Simulation summary

Task: estimate the r2SCAN meta-GGA result for tetragonal TaW (P4/nmm).
Answer: density of states N(E) averaged over approximately EF ± 0.4 eV 0.698 states/eV per atom

Q: What does r²SCAN+SOC give for Ag2Al (P-62m)?
A: The density of states N(E) averaged over approximately EF ± 0.4 eV is 0.253 states/eV per atom.

Q: What does rVV10 give for the point defect P_S (site 1 of 5) in triclinic Zr₂Sn₃S₅Se₅ (P1) (substituted fraction x = 1/10)?
A: The density of states N(E) averaged over approximately EF ± 0.4 eV is 0.352 states/eV per atom.

Q: What does DFT (PBEsol) give for the point defect Ta_Ti in L12 TiCo₃ (substituted fraction x = 1/8)?
A: The density of states N(E) averaged over approximately EF ± 0.4 eV is 1.335 states/eV per atom, the spin polarization ratio near the Fermi energy is -10.38 %, the net magnetic moment of the simulation cell (spin only) is 3.978 μB and the highest spin moment of any atom is 0.226 μB.

Task: estimate the HISS result for the point defect Hf_Nb (site 2 of 2) in trigonal PtTiNb₂S₈ (P3m1) (substituted fraction x = 1/8).
Answer: density of states N(E) averaged over approximately EF ± 0.4 eV 0.233 states/eV per atom

Task: estimate the HSEsol result for the neutral point defect Nᵢ in cubic SrLaAuGe (F-43m) (calculated in a cell of 32 atoms).
Answer: density of states N(E) averaged over approximately EF ± 0.4 eV 0.204 states/eV per atom

Q: What does r2SCAN meta-GGA give for the neutral point defect Va_Ga in monoclinic La₂PtGa (P2₁/m) (calculated in a cell of 32 atoms)?
A: The density of states N(E) averaged over approximately EF ± 0.4 eV is 0.853 states/eV per atom.

Task: estimate the r2SCAN meta-GGA result for rhombohedral CrZrCN (R3m) (remark: not the ground state).
Answer: density of states N(E) averaged over approximately EF ± 0.4 eV 0.273 states/eV per atom, spin polarization ratio near the Fermi energy 57.54 % and highest spin moment of any atom 2.521 μB

Q: What does r2SCAN meta-GGA give for monoclinic Ga₄AlAsSb₄ (Cm)?
A: The density of states N(E) averaged over approximately EF ± 0.4 eV is 0.043 states/eV per atom.

Task: estimate the DFT (PBEsol) result for Ca6NiSb2 (P-62m).
Answer: density of states N(E) averaged over approximately EF ± 0.4 eV 0.602 states/eV per atom

Q: What does DFT (PBEsol) give for the neutral point defect S_Rh in cubic Rh₃Bi₂S₂ (I2₁3) (calculated in a cell of 28 atoms)?
A: The density of states N(E) averaged over approximately EF ± 0.4 eV is 0.478 states/eV per atom.

Q: What does r2SCAN meta-GGA give for monoclinic BaBiSb (C2/c)?
A: The density of states N(E) averaged over approximately EF ± 0.4 eV is 0.470 states/eV per atom.